At the GGA-PBEsol level, the (010) surface of Ni2GeSi (space group P21/m) (8.4 Å film) shows a surface formation energy of 1.90 J m⁻².
According to DFT-LDA, Sn₂CGe(112̄0) (space group R3m) (3.9 Å film) has a surface formation energy of 0.65 J m⁻².
According to GGA-PBE, Y₂Cl₃(010) (space group C2/m) (5.8 Å film) has a surface formation energy of 0.59 J m⁻².
According to GGA-PBE, rutile HfO₂(001) (4.8 Å film) has a surface formation energy of 2.24 J m⁻².
At the PET-OMat-S (machine-learned potential) level, AgCuS(100) (space group Cmcm) (7.8 Å film) shows a surface formation energy of 0.13 J m⁻².
At the GGA-PBEsol level, the (100) surface of TaWGe4 (space group Cmmm) (4.7 Å film) shows a surface formation energy of 1.79 J m⁻².
According to MACE-MPA-0 (machine-learned potential), WAs₂(100) (space group C2/m) (15.8 Å film) has a surface formation energy of 1.27 J m⁻².
At the WC level, cubic BP(110) (11.3 Å film) (remark: doubtful: it includes the strain energy of another functional's geometry) shows a surface formation energy of 2.15 J m⁻².
According to PET-OMat-S (machine-learned potential), Re₃Co(101̄0) (space group P6₃/mmc) (9.2 Å film) has a surface formation energy of 3.18 J m⁻².
According to WC, AuNiPdSn(112̄0) (space group P3m1) (8.0 Å film) (remark: doubtful: it includes the strain energy of another functional's geometry) has a surface formation energy of 1.20 J m⁻².
At the GGA-PBE level, Mg₂SnS₃(010) (space group Immm) (11.0 Å film) (remark: doubtful: it includes the strain energy of another functional's geometry) shows a surface formation energy of 0.17 J m⁻².
According to r²SCAN, hcp Tc(101̄0) (9.4 Å film) (remark: doubtful: it includes the strain energy of another functional's geometry) has a surface formation energy of 2.66 J m⁻².
According to GGA-PBE, Ag₃As(0001) (space group P6₃/mmc) (4.8 Å film) has a surface formation energy of 0.57 J m⁻².
At the GGA-PBE level, HfTaSi(110) (space group Fmmm) (4.5 Å film) shows a surface formation energy of 2.19 J m⁻².
According to GGA-PBEsol, PtTe(101̄0) (space group P6₃/mmc) (7.3 Å film) has a surface formation energy of 0.46 J m⁻².
According to GGA-PBEsol, the (001) surface of tetragonal WSi2 (space group I4/mmm) (15.6 Å film) has a surface formation energy of 2.83 J m⁻².
According to Stillinger-Weber (force field), Cd₄HgS₅(112̄0) (space group R3m) (8.3 Å film) has a surface formation energy of 0.87 J m⁻².
According to MACE-MPA-0 (machine-learned potential), ferroelectric orthorhombic ZrO₂(010) (10.2 Å film) has a surface formation energy of 1.42 J m⁻². Experiment gives ZrO2 (monoclinic, P21/c) a mean surface energy of 3.4 J/m² (surface enthalpy, anhydrous surface, averaged over facets, calorimetry on nanoparticles).
At the r2SCAN+rVV10 level, RuB₂(100) (space group Pmmn) (5.7 Å film) (remark: doubtful: it includes the strain energy of another functional's geometry) shows a surface formation energy of 2.96 J m⁻².
According to DFT-LDA, B8 MgTe(101̄0) (7.3 Å film) has a surface formation energy of 0.53 J m⁻².
At the DFT-LDA level, the (010) surface of FeB-type TiSi (space group Pnma) (5.4 Å film) shows a surface formation energy of 2.29 J m⁻².
At the GGA-PBE level, MnCoPd₂(110) (space group Pmmm) (4.4 Å film) shows a surface formation energy of 1.44 J m⁻².
At the r²SCAN level, AlN(112̄0) (9.4 Å film) (remark: doubtful: it includes the strain energy of another functional's geometry) shows a surface formation energy of 2.47 J m⁻².
At the PET-OMAD-S (machine-learned potential) level, the (11-20) surface of Ag2PdSn (space group P3m1) (6.1 Å film) shows a surface formation energy of 0.77 J m⁻².
At the PBEsol+D3(BJ) level, corundum-type In₂O₃(0001) (9.6 Å film) shows a surface formation energy of 1.59 J m⁻².
At the MEAM (force field) level, MnFe(110) (space group P4/mmm) (10.3 Å film) shows a surface formation energy of 1.94 J m⁻².
At the RPBE level, MgSi(010) (space group P1̄) (5.8 Å film) (remark: doubtful: it includes the strain energy of another functional's geometry) shows a surface formation energy of 0.71 J m⁻².
According to PET-OMAD-S (machine-learned potential), CuInSSe(112̄0) (space group P3m1) (4.0 Å film) has a surface formation energy of 0.30 J m⁻².
According to MACE-MPA-0 (machine-learned potential), the (010) surface of Ta2O5 (space group Pmmn) (19.7 Å film) (remark: doubtful) has a surface formation energy of 0.69 J m⁻².
At the GGA-PBEsol level, the (100) surface of Ga2NP (space group Pmn21) (5.2 Å film) shows a surface formation energy of 0.82 J m⁻².
At the DFT-LDA level, Fe(001) (space group Fm3̄m) (13.6 Å film) (remark: doubtful) shows a surface formation energy of 4.00 J m⁻². Measurements on Fe (Im-3m) find a mean surface energy of 2 J/m².
According to GGA-PBEsol, ZrTiO₄(100) (space group I4̄m2) (7.7 Å film) (remark: doubtful: it includes the strain energy of another functional's geometry) has a surface formation energy of 0.74 J m⁻².